Simulation summary

Within r²SCAN+rVV10, the reaction Si-C + HCl → Si-Cl + H-C of one molecule with one Si-C bond in hydrogenated amorphous silicon carbide (SiC:H) with 42% H (modelled as Si40C44H60) (at one 1.88 Å bond picked as typical, with the attacked Si bonded to 4 C, and the leaving C to 2 H and 2 Si at angles of 107°, 108° and 111° to the bond, with the molecule beside it, before it reacts) (remark: the glass is a bond-switching model) is found to have a q_Bader(attacked Si) of 2.72 e, a partial charge (Bader) on the leaving C of -1.42 e, a Bader charge on the Cl atom of the molecule of -0.38 e and a Bader charge on the transferred H atom of 0.33 e.